Ba2SrIrO6 (C2/m), (11-1) surface, ending in O over 2 Ba, from the bulk band edges
functional: r2SCAN
E_vac − E_VBM: 3.7 eV

Ba5Se4S (Immm), (001) surface, ending in half a plane of BaSe over BaSe, BaSe and BaSe, from the bulk band edges
functional: r2SCAN+rVV10
E_vac − E_VBM: 4.7 eV